DFT results

We ran DFT-PBEsol on monoclinic GeCSn₆ in Cm, monoclinic and found that its heat of formation is 0.38 eV atom⁻¹.

When In3PAsSb in P3m1 is calculated with DFT-PBEsol, the heat of formation is -0.12 eV atom⁻¹.

We ran revTPSS on monoclinic Al₅CuPt₂IrCo in Pm, monoclinic (remark: doubtful: it includes the strain energy of another functional's geometry) and found that its heat of formation is -0.72 eV atom⁻¹.

When Cd5S4Se in R3m is calculated with DFT (LDA) (remark: doubtful: it includes the strain energy of another functional's geometry), the heat of formation is -0.65 eV atom⁻¹.

We ran DFT-PBE on hexagonal Co₆ScAsP₃ in P6̄m2, hexagonal (remark: doubtful) and found that its heat of formation is -0.64 eV atom⁻¹.

We ran DFT-PBE on Si3C2Ge in I-4m2 (remark: doubtful: it includes the strain energy of another functional's geometry) and found that its heat of formation is 0.32 eV atom⁻¹.

When Cr2OTeI2 in Pmm2 is calculated with DFT-PBEsol (remark: doubtful: it includes the strain energy of another functional's geometry), the heat of formation is -0.53 eV atom⁻¹.

We ran r²SCAN+D3(BJ) on LaAuTi2O6 in P4/mmm and found that its heat of formation is -2.87 eV atom⁻¹.

When trigonal GaB₅P₆ in P31m, trigonal is calculated with PET-OMat-S (machine-learned potential), the heat of formation is -0.31 eV atom⁻¹.

We ran WC on tetragonal ordered ZnSe₀.₈Te₀.₂ in I4̄m2, tetragonal (remark: doubtful: it includes the strain energy of another functional's geometry) and found that its heat of formation is -0.58 eV atom⁻¹.

We ran DFT-PBEsol on trigonal PbSi₃C₃Sn in P3m1, trigonal and found that its heat of formation is 0.42 eV atom⁻¹.

We ran DFT (LDA) on Re2S3Te in Imm2 and found that its heat of formation is -0.37 eV atom⁻¹.

We ran DFT-PBE on In4PN3 in P-43m and found that its heat of formation is 0.14 eV atom⁻¹.

We ran DFT (LDA) on monoclinic Zr₂SSe₂Te in Cm, monoclinic (remark: doubtful: it includes the strain energy of another functional's geometry) and found that its heat of formation is -1.31 eV atom⁻¹.

We ran DFT-PBEsol on hexagonal CoTiSn intermetallic in P6₃/mmc, hexagonal (remark: doubtful: it includes the strain energy of another functional's geometry) and found that its heat of formation is -0.37 eV atom⁻¹.

When hexagonal YbC₆ (ytterbium carbide) in P6₃/mmc, hexagonal is calculated with MACE-MPA-0 (machine-learned potential), the heat of formation is -0.19 eV atom⁻¹.